According to DD-PBE0 on HSE06 geometries, a defect pair of a Ge-on-Al substitution and a Ca-on-Al substitution (Ge_Al–Ca_Al) in AlN (charge +1, spin 1/2, about C1 symmetry, nucleus: Ge with 4 N at 1.81 to 1.88 Å, part of the defect, 5.25 Å from the atom with the most spin) (remark: the isotropic part lacks core polarization) has an isotropic component of the germanium-73 hyperfine tensor of -0.30 MHz and an anisotropic ⁷³Ge hyperfine coupling constant b (A∥ = a + 2b) of -0.04 MHz.
At the PBEsol on HSE06 geometries level, a Ca-on-Sn substitution (Ca_Sn) in rutile SnO2 (charge -1, spin 1/2, about Cs symmetry, nucleus: Sn with 6 O at 2.05 to 2.07 Å, 4.72 Å from the atom with the most spin, mean of 2 alike) (remark: the isotropic part lacks core polarization) shows an isotropic component of the tin-119 hyperfine tensor of 27.3 MHz and a ¹¹⁹Sn dipolar hyperfine coupling T (A∥ = a_iso + 2T) of -0.26 MHz.
According to LAK on r2SCAN geometries, an O atom (bonded to 2 In and 2 Zn; to 2 In and 1 Zn without the defect; 3.48 Å from the defect) at interstitial H (charge -1; as a hydroxyl; nearest metals Zn at 2.5 Å, In at 2.5 Å, Zn at 2.5 Å, In at 2.9 Å and Zn at 3.1 Å) in a-In-Zn-O (cation ratio In:Zn = 2:1) (remark: such values missed their lab check; a learned potential made the glass; it may ionize in a larger cell; metals trap two of the electrons, and in HSE06 such forms are almost never as stable as charge +1) has a ¹⁷O quadrupolar coupling constant C_Q of -3.91 MHz.
At the r²SCAN level, an O atom (neighbours Ga at 1.82 Å (which has 4 O), Ga at 1.97 Å (4 O), In at 2.10 Å (5 O); 2.28 Å from the defect) at an O vacancy (charge +2; the missing O was bonded to 1 In and 2 Ga; nearest metals Ga at 2.2 Å, In at 2.3 Å, Ga at 2.7 Å, Ga at 2.9 Å and Ga at 3.3 Å) in amorphous In-Ga oxide (In:Ga = 1:5) (remark: such values missed their lab check; a learned potential made the glass) shows a ¹⁷O quadrupolar coupling constant C_Q of 7.09 MHz and an electric field gradient asymmetry parameter of 0.21.
At the HISS level, interstitial H in cubic Sc2O3 [Ia-3] (net spin 1 μB at charge 0 and 0 μB at charge -1) (remark: one charge is never the lowest (negative U); such barriers missed their lab check, and real ones can be far lower) shows a classical thermal barrier for electron capture from the 1D configuration-coordinate model, starting charge state 0 of 0.65 eV, a Marcus barrier for electron capture in charge state 0 of 0.66 eV and a hole capture barrier from Marcus theory (initial charge state -1) of 0.15 eV.
At the r2SCAN on HSE06 geometries level, a defect pair of a W-on-Hf substitution and a Lu-on-Hf substitution (W_Hf–Lu_Hf) in monoclinic HfO2 (charge 0, spin 1/2, about C1 symmetry, nucleus: O with 1 W at 2.12 Å and 3 Hf at 2.17 to 2.27 Å, 2.12 Å from the atom with the most spin) (remark: in a test radical the isotropic part was over 25% off the all-electron value) shows a ¹⁷O isotropic hyperfine coupling constant of -4.93 MHz and a ¹⁷O anisotropic HFCC A_aniso (A∥ = A_iso + 2A_aniso) of -4.99 MHz.
According to RPBE, GB diffusion of Nb in the Σ5 (310)[001] symmetric tilt GB of fcc Rh (remark: the same calculation in r2SCAN missed its lab check) has a segregation energy, E_seg, with respect to the most stable bulk site in Rh (negative for attraction) of -0.20 eV.
According to harmonic transition-state theory on rev-vdW-DF2, the reaction Me-amd* → CH3CNCH3* + CH3N* on Al/Cu-terminated θ-CuAl2(101) (Me-amd: N,N'-dimethylacetamidinate) (remark: this method missed its lab check on barriers) has a log10 of the forward rate coefficient in s⁻¹ at 200 °C of 2.1, a log10 of the forward rate coefficient in s⁻¹ at 300 °C of 4.0, a log10 of the forward rate coefficient in s⁻¹ at 400 °C of 5.3 and a common logarithm of the rate constant of the back reaction in s⁻¹ per site, at 300 °C and unit coverages of 2.0.